{"compound": "4H-silicon carbide", "space_group": "P6_3mc", "system": "(Be_Si–Ge_Si) defect complex, 4H polytype, charge -1, spin 1/2, on the hexagonal site of Si and the hexagonal site of Si, about C1 symmetry, nucleus: C with 4 Si at 1.88 to 1.90 Å, 2.97 Å from the atom with the most spin, mean of 2 alike", "method": "r2SCAN on HSE06 geometries", "site spin magnetisation (Voronoi-cell integration) [electrons]": 0.038}